First-principles data

crystal	system	method	remark	result
the gas-phase dissociation ZnMe(CF3)⁺ → ZnMe⁺ + CF3	-	ωB97M-V//ωB97X-D3(BJ)	not checked against measurements	E_diss at 0 K 0.77 eV
asymmetric 48.2° grain boundary (5 -7 1)/(-1 -1 1) (Σ15) in fcc Cu	-	DFT-r2SCAN	not checked against measurements	grain boundary energy per unit area 0.86 J/m^2
N on O's site in amorphous In-Ga-Zn oxide (In:Ga:Zn = 2:2:1)	at an O site originally bonded to Ga at 1.93 Å, In at 2.09 Å, Zn at 2.15 Å, In at 2.15 Å, Fermi level at the conduction band minimum, against ½N2 and ½O2	HISS	a learned potential made the glass; not checked against measurements, and a related check on crystals missed; one site in one model	E^f (q = +1) 6.27 eV; E^f (q = -1) 3.97 eV
tetragonal GeO2	Ga_i, at the global minimum of its migration energy profile	DFT-PBEsol	a rival form or path lies close; not checked against measurements	min eig(Pij), elastic dipole tensor, q = +3, EF − E_VBM = 0 (positive for expansion) 21.0 eV; P2 (principal elastic dipole components ordered P1 ≤ P2 ≤ P3, positive = expansive), q = +3, EF = E_VBM 21.7 eV; largest principal elastic dipole component, q = +3, Fermi level referenced to and set at the VBM (positive sign for lattice dilation) 39.5 eV
pristine rhodium (111) substrate	C atom (in C10H10Co2O4; bonded to O and Co, and to 3 Rh of the surface) of reacted dicobalt hexacarbonyl tert-butylacetylene (split into C10H10Co2O4 (on Rh) and 2 × CO (on Rh)), adsorbate coverage of 1.01 per nm²	r2SCAN ΔSCF on r2SCAN+rVV10 geometries	its lab check passed, but had no case like this; other products may be lower	C 1s binding energy (referenced to the Fermi level, calibrated to one measured line) 285.46 eV
aqueous Si-Si bond oxidation reaction Si(OH)3-SiH3 + H2O2 (cluster model of silicon)	2 additional explicit water molecules, 1 M etchant, stepwise oxidation	ωB97M-V/C-PCM//B3LYP-D4	this method missed its lab check; in ωB97M-V/SMD it lies below a neighboring minimum, so is no barrier from that side	Gibbs free energy of the first transition state (Si-O bond formation and 2 H transfers) relative to the separated reactants at 25 °C 86.9 kJ/mol; G_rel of the 2nd TS (H transfer, 25 °C, reference: reactants at infinite separation) 87.3 kJ/mol
substitutional Hf at the Si site 3.0 Å below the Co/Si-terminated CoSi(100) surface	-	rev-vdW-DF2	this method missed its lab check on pure metals	E_segr from a like site at 4.4 Å depth to this site (negative if exothermic) -0.13 eV
cubic In2O3	N_i, charge 0, spin 1/2, about C1 symmetry, nucleus: In with 5 O at 2.12 to 2.24 Å and 1 N at 2.16 Å, 2.16 Å from the atom with the most spin	PBEsol on HSE06 geometries	-	CQ(¹¹⁵In) -189 MHz; spin density integrated over the atom's Voronoi cell 0.007 electrons
gas-phase reaction TiCl3(SH) → TiCl3 + SH	-	r2SCAN-D4//PBE0-D3(BJ)	not checked against measurements	BDE at 298 K 295.1 kJ/mol
AlSb	O_i, 1E20 defects/cc, defect charge -2, free-carrier scattering off	HSE06 (partly with r2SCAN force constants) + T-matrix and Boltzmann transport	the same calculation in r2SCAN missed its lab check on dopants that give free carriers; the defect's scattering is probably a little low	LTC at room temperature with the defect modelled as massless and altering only the interatomic force constants 20.1 W m⁻¹ K⁻¹
a-SiO2 (4.1 OH/nm²)	reaction O-[C4H12NSi]* + HfCp2Me2 → O-Hf(C5H5)2Me* + [C4H12NSi]Me (HfCp2Me2 = bis(cyclopentadienyl)dimethylhafnium) at a full inhibitor layer of bis(dimethylamino)dimethylsilane (bound by SiMe2(NMe2)2 + H* → SiC4H12N* + C2H7N; 2.1 per nm²), less one molecule per cell,, 1.45 nm² surface unit cell	HSE06-D3(BJ)//r2SCAN+rVV10	not checked against measurements; one patch of a glass that a learned potential made; the reference layer relaxed to a lower form; the slab has a lower form	adsorbed-product state energy with respect to the isolated reactants -0.41 eV; reaction energy from the separated reactants to the separated products -0.37 eV
(111)-oriented CoSi2 with a bare surface ending in the atomic planes Si, Co, Si	O atom (bonded to H and C) of intact adsorbed EtCOOH, adsorbate coverage of 0.91 per nm²	RPBE ΔSCF on r2SCAN+rVV10 geometries	its lab check passed, but had no case like this; at best metastable, as a reacted form is lower	O 1s binding energy (referenced to the Fermi level, calibrated to one measured line) 533.34 eV